Simulation summary

With r²SCAN+rVV10, we obtain for orthorhombic ZnSbI in Cmcm, #63 an electron effective mass along the c axis of 0.11 m_0, an electron effective mass along [010] of 0.39 m_0 and an electron effective mass along a of 0.47 m_0.
Calculations on K2PuO3 in C2/m with DFT-r2SCAN yield an electron effective mass along a of 4.9 m_0.